* Cu3Mg(OH)6Cl2 in P-3m1: r²SCAN+rVV10 magnetic moment 0.17 μ_B/atom
* monoclinic CaFeO3: r²SCAN+U magnetic moment 0.80 μ_B/atom
* SrCaN2 in C2/m: r2SCAN magnetic moment 0.00 μ_B/atom
* NiMn2O8 in P-3: r²SCAN+U+rVV10 magnetic moment 0.18 μ_B/atom